Calculated properties

| compound | case | functional | remark | transition level above valence band of monolayer WS2 (+2/+1) [eV] |
|---|---|---|---|---|
| O vacancy near the interface of amorphous HfO2 on single-layer WS2 | 1.1 Å from interface 1 on the amorphous HfO2 side | HSE06+D3(BJ) | one site in one model; one charge is only metastable; the defect moves or rebonds away from this site; a lower structure may be missing; this method missed its lab check | 3.50 |